{"compound": "4H-SiC", "system": "antisite carbon on the silicon sublattice complexed with the silicon vacancy, on the hexagonal site of Si and the quasi-cubic site of Si, net spin 2 μB at charge -2 and 1 μB at charge -3", "method": "DD-r2SCAN", "remark": "the spin is unsure", "offset ΔQ of the potential energy curve minima for charge states -2 and -3 [amu^½ Å]": 0.71, "maximum displacement of any atom between the q = -2 and q = -3 geometries [Å]": 0.07}
{"compound": "cubic ZnS", "system": "substitutional scandium on the zinc site, net spin 0 μB at charge +1 and 1 μB at charge 0", "method": "HISS", "offset ΔQ of the potential energy curve minima for charge states +1 and 0 [amu^½ Å]": 1.68, "maximum displacement of any atom between the q = +1 and q = 0 geometries [Å]": 0.09}
{"compound": "As_Ga close to the Al2O3–GaAs(001) interface, GaAs As-terminated", "system": "2.5 Å into the GaAs from interface 2, the lower As-terminated (001) face of GaAs against Al2O3, at a site bonded to 4 As", "method": "HSE06", "remark": "one site in one model; this method missed its lab check; includes rebonding", "total mass-weighted displacement, +2/0 [amu^½ Å]": 12.2}
{"compound": "beta-Si3N4", "space_group": "P6_3/m", "system": "substitutional germanium on the silicon site complexed with substitutional hafnium on the silicon site, net spin 1 μB at charge -1 and 0 μB at charge -2, in a metastable form at charge -2", "method": "r2SCAN", "remark": "one charge is never the lowest (negative U)", "offset ΔQ of the potential energy curve minima for charge states -1 and -2 [amu^½ Å]": 2.17, "maximum displacement of any atom between the q = -1 and q = -2 geometries [Å]": 0.22}
{"compound": "α-quartz SiO2", "system": "substitutional arsenic on the silicon site complexed with substitutional zirconium on the silicon site, net spin 1 μB at charge 0 and 0 μB at charge -1", "method": "DD-r2SCAN", "remark": "one charge is never the lowest (negative U)", "offset ΔQ of the potential energy curve minima for charge states 0 and -1 [amu^½ Å]": 6.38, "maximum displacement of any atom between the q = 0 and q = -1 geometries [Å]": 0.35}
{"compound": "wurtzite AlN", "space_group": "P63mc", "system": "Be on Al's site next to a vacancy of N, net spin 0 μB at charge +2 and 1 μB at charge +1", "method": "HSE06", "offset ΔQ of the potential energy curve minima for charge states +2 and +1 [amu^½ Å]": 3.02, "maximum displacement of any atom between the q = +2 and q = +1 geometries [Å]": 0.38}
{"compound": "ZrSiO4", "space_group": "I41/amd", "system": "F on O's site, net spin 1 μB at charge 0 and 0 μB at charge -1, in a metastable form at charge 0", "method": "HSE06", "remark": "one charge is never the lowest (negative U)", "offset ΔQ of the potential energy curve minima for charge states 0 and -1 [amu^½ Å]": 2.24, "maximum displacement of any atom between the q = 0 and q = -1 geometries [Å]": 0.18}
{"compound": "ZnO", "system": "substitutional phosphorus on the oxygen site, net spin 0 μB at charge +1 and 1 μB at charge 0", "method": "HISS", "remark": "one charge is never the lowest (negative U)", "offset ΔQ of the potential energy curve minima for charge states +1 and 0 [amu^½ Å]": 9.02, "maximum displacement of any atom between the q = +1 and q = 0 geometries [Å]": 1.02}
{"compound": "InGaZnO4", "space_group": "P2/m", "system": "substitutional tungsten on the indium site complexed with the zinc vacancy, with its cations ordered, on the In site with 6 O neighbours at a mean 2.19 Å, net spin 1 μB at charge +2 and 0 μB at charge +1", "method": "DD-r2SCAN", "offset ΔQ of the potential energy curve minima for charge states +2 and +1 [amu^½ Å]": 4.60, "maximum displacement of any atom between the q = +2 and q = +1 geometries [Å]": 0.33}
{"compound": "alpha-Al2O3", "system": "substitutional gallium on the aluminum site complexed with the oxygen vacancy, net spin 1 μB at charge -1 and 0 μB at charge -2", "method": "HISS", "offset ΔQ of the potential energy curve minima for charge states -1 and -2 [amu^½ Å]": 3.49, "maximum displacement of any atom between the q = -1 and q = -2 geometries [Å]": 0.36}
{"compound": "monoclinic HfO2", "space_group": "P2_1/c", "system": "interstitial hydrogen atom complexed with an oxygen self-interstitial, net spin 1 μB at charge +2 and 0 μB at charge +1, in a metastable form at charge +2", "method": "HISS", "remark": "the pair isn't bound at some charges; one charge is only metastable", "offset ΔQ of the potential energy curve minima for charge states +2 and +1 [amu^½ Å]": 3.57, "maximum displacement of any atom between the q = +2 and q = +1 geometries [Å]": 0.16}
{"compound": "GaSb", "system": "substitutional vanadium on the gallium site, net spin 2 μB at charge 0 and 3 μB at charge -1", "method": "HISS", "offset ΔQ of the potential energy curve minima for charge states 0 and -1 [amu^½ Å]": 3.19, "maximum displacement of any atom between the q = 0 and q = -1 geometries [Å]": 0.19}
{"compound": "O vacancy near the a-HfO2/monolayer-MoS2 interface", "system": "6.1 Å into the amorphous HfO2 from interface 2, at a site bonded to 3 Hf", "method": "HSE06+D3(BJ)", "remark": "one site in one model; one charge is only metastable; not converged with the cell's size; a lower structure may be missing; this method missed its lab check; includes rebonding", "total mass-weighted displacement, +2/0 [amu^½ Å]": 20.7}
{"compound": "ordered Hf0.5Zr0.5O2", "space_group": "Pc", "system": "substitutional yttrium on the zirconium site, net spin 1 μB at charge 0 and 0 μB at charge -1", "method": "HSE06", "remark": "the same atoms are lower as another defect", "offset ΔQ of the potential energy curve minima for charge states 0 and -1 [amu^½ Å]": 3.01, "maximum displacement of any atom between the q = 0 and q = -1 geometries [Å]": 0.17}
{"compound": "beta-Ga2O3", "space_group": "C2/m", "system": "Na on Ga's site, on the Ga site with 6 O neighbours at a mean 2.00 Å, net spin 1 μB at charge -1 and 0 μB at charge -2", "method": "HSE06", "offset ΔQ of the potential energy curve minima for charge states -1 and -2 [amu^½ Å]": 2.69, "maximum displacement of any atom between the q = -1 and q = -2 geometries [Å]": 0.20}
{"compound": "O vacancy near the interface of SiO2 on Si3N4 (model 2)", "system": "0.6 Å into the amorphous SiO2 from interface 1, at a site bonded to 2 Si", "method": "HSE06", "remark": "one site in one model; this method missed its lab check; includes rebonding", "total mass-weighted displacement, +2/0 [amu^½ Å]": 12.9}
{"compound": "zinc-blende GaP", "space_group": "F-43m", "system": "vacancy of P, net spin 0 μB at charge -1 and 1 μB at charge -2", "method": "HISS", "remark": "one charge is never the lowest (negative U)", "offset ΔQ of the potential energy curve minima for charge states -1 and -2 [amu^½ Å]": 3.33, "maximum displacement of any atom between the q = -1 and q = -2 geometries [Å]": 0.20}
{"compound": "anatase TiO2", "system": "substitutional germanium on the titanium site, net spin 1 μB at charge +1 and 0 μB at charge 0", "method": "r2SCAN", "remark": "one charge would lose its carrier to a band", "offset ΔQ of the potential energy curve minima for charge states +1 and 0 [amu^½ Å]": 1.83, "maximum displacement of any atom between the q = +1 and q = 0 geometries [Å]": 0.15}
{"compound": "diamond cubic Si", "space_group": "Fd-3m", "system": "interstitial Si, net spin 1 μB at charge +1 and 0 μB at charge 0, in a metastable form at charge 0", "method": "HISS", "remark": "one charge is never the lowest (negative U)", "offset ΔQ of the potential energy curve minima for charge states +1 and 0 [amu^½ Å]": 3.65, "maximum displacement of any atom between the q = +1 and q = 0 geometries [Å]": 0.64}
{"compound": "GaN", "system": "substitutional calcium on the gallium site complexed with substitutional cadmium on the gallium site, net spin 1 μB at charge -1 and 0 μB at charge -2, in a metastable form at charge -2", "method": "HSE06", "remark": "the pair isn't bound at some charges", "offset ΔQ of the potential energy curve minima for charge states -1 and -2 [amu^½ Å]": 2.02, "maximum displacement of any atom between the q = -1 and q = -2 geometries [Å]": 0.17}
{"compound": "extra N atom at an interstitial site near the amorphous Al2O3/amorphous InGaZn4O7 interface", "system": "1.7 Å into the amorphous InGaZn4O7 from interface 1, bonded to 1 Al + 2 O at charge +3, bonded to 1 O + 3 Zn at charge -1", "method": "HSE06", "remark": "one site in one model; one charge is only metastable; the glass itself may hold the carrier; not converged with the cell's size; its depth differs with its charge; this method missed its lab check; includes rebonding", "total mass-weighted displacement, +2/0 [amu^½ Å]": 23.4}
{"compound": "Ge", "system": "substitutional gallium impurity complexed with a substitutional indium impurity, net spin 1 μB at charge -1 and 0 μB at charge -2", "method": "r2SCAN", "remark": "a lower electronic state was found; the pair isn't bound at some charges", "offset ΔQ of the potential energy curve minima for charge states -1 and -2 [amu^½ Å]": 1.86, "maximum displacement of any atom between the q = -1 and q = -2 geometries [Å]": 0.07}
{"compound": "rutile SnO2", "system": "substitutional molybdenum on the tin site, net spin 0 μB at charge +2 and 1 μB at charge +1", "method": "HSE06", "offset ΔQ of the potential energy curve minima for charge states +2 and +1 [amu^½ Å]": 1.90, "maximum displacement of any atom between the q = +2 and q = +1 geometries [Å]": 0.10}
{"compound": "V_As centre in the near-interface region of Al2O3 on cation-terminated In0.5Ga0.5As(001)", "system": "2.0 Å into the In0.5Ga0.5As from interface 1, the upper cation-terminated (001) face of In0.5Ga0.5As against Al2O3, at a site bonded to 2 Ga + 2 In", "method": "HSE06", "remark": "one site in one model; one charge is only metastable; includes a wider rearrangement of the stack; this method missed its lab check; includes rebonding", "total mass-weighted displacement, +1/-1 [amu^½ Å]": 12.9}
{"compound": "InP", "system": "substitutional copper on the indium site, net spin 1 μB at charge -1 and 0 μB at charge -2", "method": "DD-r2SCAN", "offset ΔQ of the potential energy curve minima for charge states -1 and -2 [amu^½ Å]": 2.10, "maximum displacement of any atom between the q = -1 and q = -2 geometries [Å]": 0.07}
{"compound": "monoclinic ZrO2", "space_group": "P21/c", "system": "As on O's site, on the O site with 3 Zr neighbours at a mean 2.09 Å, net spin 0 μB at charge +1 and 1 μB at charge 0, in a metastable form at charge +1", "method": "HSE06", "remark": "it has rearranged away from the named sites; one charge is never the lowest (negative U)", "offset ΔQ of the potential energy curve minima for charge states +1 and 0 [amu^½ Å]": 4.81, "maximum displacement of any atom between the q = +1 and q = 0 geometries [Å]": 0.45}
{"compound": "Ge monovacancy near the interface between GeO2 and Ge(001)", "system": "0.1 Å into the amorphous GeO2 from interface 2, at a site bonded to 1 Ge + 3 O", "method": "HSE06", "remark": "one site in one model; one charge is only metastable; includes a wider rearrangement of the stack; the carrier is trapped on other atoms nearby; not converged with the cell's size; this method missed its lab check; includes rebonding", "total mass-weighted displacement, +2/+1 [amu^½ Å]": 10.9}
{"compound": "GaAs", "system": "gallium vacancy complexed with an interstitial hydrogen atom, net spin 1 μB at charge -1 and 0 μB at charge -2", "method": "HISS", "offset ΔQ of the potential energy curve minima for charge states -1 and -2 [amu^½ Å]": 3.93, "maximum displacement of any atom between the q = -1 and q = -2 geometries [Å]": 0.32}